Within r²SCAN, BaAu$_{2}$GaSn in I$\bar{4}$m2 is found to have a quadrupole coupling size (Au) of 113 MHz and a highest NQR line (Au) of 56.9 MHz. Ca2IrCu3 in R-3m was studied in r²SCAN, where its quadrupole coupling size (Ir) equals 606 MHz and its highest NQR line (Ir) equals 303 MHz. Ce$_{2}$Ni$_{3}$Os in R$\bar{3}$m was studied in r²SCAN, where its quadrupole coupling size (Os) equals 696 MHz and its highest NQR line (Os) equals 348 MHz. Within r²SCAN, Ni2RuIr in I-4m2 is found to have a quadrupole coupling size (Ir) of 56.5 MHz and a highest NQR line (Ir) of 28.3 MHz. Within r²SCAN+U+rVV10, Tl$_{2}$NiI$_{2}$Cl$_{2}$ in Fmmm is found to have a quadrupole coupling size (Cl) of 17.3 MHz and a highest NQR line (Cl) of 9.00 MHz. TiNbPt$_{2}$ in P4/mmm was studied in r²SCAN, where its quadrupole coupling size (Nb) equals 6.81 MHz, its highest NQR line (Nb) equals 1.14 MHz, its field gradient Vzz (Pt) equals -10.3 ×10²¹ V/m² and its field gradient's asymmetry (Pt) equals 0.00. Within r²SCAN+rVV10, MgHg$_{2}$CdS$_{4}$ in I$\bar{4}$2m is found to have a quadrupole coupling size (Hg) of 17.0 MHz and a highest NQR line (Hg) of 8.49 MHz. Zr2Ir2Ga in Immm was studied in r²SCAN, where its quadrupole coupling size (Ir) equals 494 MHz and its highest NQR line (Ir) equals 270 MHz. SrIrN in P42/mmc was studied in r²SCAN, where its quadrupole coupling size (Ir) equals 1101 MHz and its highest NQR line (Ir) equals 551 MHz. Within r²SCAN+rVV10, Ba2Au2Bi3 in C2/m is found to have a quadrupole coupling size (Au) of 74.6 MHz and a highest NQR line (Au) of 37.4 MHz. Within r²SCAN, Sr$_{5}$Mg$_{2}$Zn in Pbam is found to have a quadrupole coupling size (Zn) of 9.09 MHz and a highest NQR line (Zn) of 2.66 MHz. Within r²SCAN, GdHg3 in P63/mmc is found to have a quadrupole coupling size (Hg) of 121 MHz and a highest NQR line (Hg) of 69.2 MHz.